Simulation summary

| Crystal | Symmetry | System | Method | Remark | Bulk modulus [GPa] | experiment |
|---|---|---|---|---|---|---|
| Co2PSb | P-6m2 | - | PET-OMat-S (machine-learned potential) | - | 152 | - |
| HfWN2 | P-6m2 | - | SevenNet-l3i5 (machine-learned potential) | doubtful: it relaxed to a cell whose proportions differ from the given one's by over 8% | 361 | - |
| TiPtS2Se2 | P2/m | - | MACE-MPA-0+D3(BJ) (machine-learned potential) | - | 36 | - |
| YGaN2 | P3m1 | - | DFT-PBEsol | - | 129 | - |
| In5GaP6 | P3m1 | - | GFN1-xTB (tight binding) | - | 69 | - |
| fcc Sn | - | - | DFT-PBE | - | 48 | Sn (I41/amd): bulk modulus = 52.3 GPa |
| orthorhombic WMo2ReS8 | Pmm2, No. 25 | - | GFN1-xTB (tight binding) | doubtful: it relaxed to a cell whose proportions differ from the given one's by over 8% | 54 | - |
| monoclinic Cu2BiS3 | P2_1/c, No. 14 | - | PET-OMat-S (machine-learned potential) | - | 51 | - |
| trigonal In4Al2N5P | P3m1, No. 156 | - | MACE-MPA-0 (machine-learned potential) | - | 113 | - |
| wurtzite HgTe | - | input geometry: Cmc2_1, No. 36 | DFT-PBEsol | - | 42 | HgTe (F-43m): bulk modulus = 43.7 GPa (single crystal, 290 K, from measured single-crystal stiffnesses) |
| monoclinic Sc4InYN6 | Cm, No. 8 | - | PET-OMAD-S (machine-learned potential) | - | 186 | - |
| YIn2GaO6 | R3 | - | MACE-MPA-0 (machine-learned potential) | - | 156 | - |